{"formula": "NaCl-type tin antimonide", "case": "(001) surface plane, film thickness 15.2 Å", "xc": "DFT (PBEsol)", "DOS within ~0.2 eV of E_F [states/eV per atom]": 0.519}
{"formula": "SbVSe4", "sg": "P2/m", "case": "sheet, 2 layers", "xc": "PBE+D3(BJ)", "DOS within ~0.2 eV of E_F [states/eV per atom]": 0.494, "highest spin moment of any atom [μB]": 0.548}
{"formula": "gold", "case": "(001) surface plane, film thickness 10.3 Å", "xc": "DFT (PBE)", "DOS within ~0.2 eV of E_F [states/eV per atom]": 0.272}
{"formula": "TaMo₃N₄", "sg": "P-3m1, #164", "case": "(10-10) surface plane, film thickness 7.4 Å", "xc": "WC", "DOS within ~0.2 eV of E_F [states/eV per atom]": 0.556}